First-principles data

Calculations on amorphous zinc germanium aluminum oxide (Zn₀.₆₇Ge₀.₂₈Al₀.₀₅O₁.₃₀₅) with r²SCAN+rVV10 (remark: a learned potential made the glass) yield a harmonic lattice specific heat CV at 500 K of 0.593 kJ/(kg K) and a harmonic lattice specific heat CV at 600 K of 0.612 kJ/(kg K).